Computed values

## Ni3InSn2 in P6/mmm
LDA results
calculated VBM–CBM gap: 0.00 eV